Formula & Space group & Case & Method & Remark & Result \\
\hline
In₄NiPd & No. 123 & - & DFT-LDA & - & energy of mixing from PdIn2 and NiIn2 in the Fm-3m structure 3.078 meV/atom \\
HfMoS₈Sn₂ & No. 12 & at 0.5 GPa & HSE06 hybrid DFT & - & computed band gap 0.00 eV \\
Fe2Pt2Al & C2/m & - & DFT-LDA & - & net magnetic moment 1.04 μB per atom \\
Be₄CsP₃ & No. 123 & - & DFT (PBEsol) & doubtful & static dielectric constant 15.4 \\
PbSi₅ & No. 12 & - & r2SCAN meta-GGA & - & lowest optical phonon at the zone centre (negative if imaginary) 41.80 cm⁻¹ \\
Mo₂ScSi₂ & No. 127 & - & PET-MAD-S 1.6 (machine-learned potential) & - & shear modulus (Hill average) 101.8 GPa; Young's modulus (Hill average) 255.6 GPa; elastic constant C11 306.4 GPa; elastic constant C12 104.4 GPa; elastic constant C13 105.4 GPa; elastic constant C33 327.5 GPa \\
MoN & P63/mmc & +1.2% biaxial strain in the (10-10) plane & DFT (PBEsol) & without LO-TO splitting & highest zone-center phonon frequency 587 cm⁻¹ \\
Ga₂N₄SiZn & No. 25 & - & PET-OMat-S (machine-learned potential) & - & volume 11.3 Å³ per atom \\